DFT results

CaMg2Se3 (calcium magnesium selenide) [Immm]; PBEsol; formation enthalpy: -1.50 eV per atom
Sc-Ta-Mo compound ScTaMo4 [F-43m]; PET-MAD-S 1.6 (machine-learned potential); formation enthalpy: -0.04 eV per atom
SrCaS2 [R-3m]; PET-OMat-S (machine-learned potential); formation enthalpy: -2.15 eV per atom
Ag2ZnSiO4 [I-4]; r2SCAN; formation enthalpy: -1.60 eV per atom
KAgF2 (potassium silver fluoride) [R-3m]; LDA; formation enthalpy: -1.89 eV per atom
YZnAsO [P4/nmm]; PBEsol; formation enthalpy: -1.87 eV per atom
ordered NaAl0.5Ga0.5Se2 [I-42m]; WC; formation enthalpy: -0.98 eV per atom
VSiSb [P4/nmm]; r2SCAN; formation enthalpy: -0.29 eV per atom
RbKNaP (rubidium potassium sodium phosphide) [P63mc]; PBEsol; formation enthalpy: -0.26 eV per atom
ZrTiPbS2 [Cmcm]; HSE06; formation enthalpy: -0.74 eV per atom
BaTi2N3 (barium titanium nitride) [Immm]; MACE-MPA-0 (machine-learned potential); formation enthalpy: -1.37 eV per atom
Ce3Ni2O6 [I4/mmm]; TM (remark: doubtful: it includes the strain energy of another functional's geometry); formation enthalpy: -2.64 eV per atom
ordered MgSe0.125S0.125Te0.75 [Pm]; HSE06; formation enthalpy: -1.14 eV per atom
Mn-Mo-Ru compound Mn3MoRu2 [P4/mmm]; LDA (remark: doubtful: it includes the strain energy of another functional's geometry); formation enthalpy: 0.32 eV per atom
GaB4P4Sb [Imm2]; r²SCAN+SOC (remark: doubtful: it includes the strain energy of another functional's geometry); formation enthalpy: -0.15 eV per atom
Ba2RuN2 [I4/mmm]; HSE06 (remark: doubtful: it includes the strain energy of another functional's geometry); formation enthalpy: -0.50 eV per atom